Simulation summary

* PdAg<sub>3</sub> (P6<sub>3</sub>/mmc): HSE06 hybrid DFT computed band-gap energy 0.0 eV
* Co<sub>4</sub>Ni<sub>5</sub> (100) (I4/mmm), d<sub>slab</sub> = 11.0 Å: SOGGA computed band-gap energy 0.0 eV
* TaNb<sub>2</sub>W<sub>3</sub> (110) (P4/mmm), d<sub>slab</sub> = 4.5 Å: HISS+SOC computed band-gap energy 0.0 eV
* SrMoO3 (Imma): HSE06 hybrid DFT computed band-gap energy 0.0 eV